Calculated properties

## InGaZnO4 (space group P2/m), Zn on Ga's site next to a vacancy of O, Ga and Zn ordered in rows, charge -1, on the O site with 2 Ga at 1.88 to 2.15 Å and 2 Zn at 1.97 Å, atom: Ga with 5 O at 1.86 to 2.20 Å, 3.3 Å from the defect
r²SCAN results
ground-state partial charge on gallium from Bader analysis: 1.91 e
defect-induced change in the Bader charge on gallium: -0.02 e

## wurtzite GaN (space group P63mc), Si on Ga's site next to interstitial N, charge 0, atom: Ga with 4 N at 1.84 to 1.95 Å, 2.7 Å from the defect
r²SCAN results
ground-state partial charge on gallium from Bader analysis: 1.62 e
defect-induced change in the Bader charge on gallium: 0.01 e

## β-Ga2O3, Ge_Ga–O_i pair, charge state +1, Ga site with 6 O neighbours at 1.94–2.08 Å and O site with 3 Ga neighbours at 1.84–1.94 Å
r²SCAN results
atoms-in-molecules (AIM) charge of one gallium atom 2.8 Å from the defect's center: 1.93 e
atoms-in-molecules (AIM) charge of one gallium atom 3.0 Å from the defect's center: 2.00 e
atoms-in-molecules (AIM) charge of one gallium atom 3.1 Å from the defect's center: 1.93 e
mean Bader charge per atom for 2 O atoms lying 3.1 Å from the defect center: -1.28 e
atoms-in-molecules (AIM) charge of one oxygen atom 3.2 Å from the defect's center: -1.30 e
atoms-in-molecules (AIM) charge of one gallium atom 3.5 Å from the defect's center: 2.00 e

## zinc-blende GaAs, P_Ga defect, charge +2, atom: Ga with 4 As at 2.43 to 2.53 Å, 4.0 Å from the defect
r²SCAN results
ground-state partial charge on gallium from Bader analysis: 0.66 e
defect-induced change in the Bader charge on gallium: -0.01 e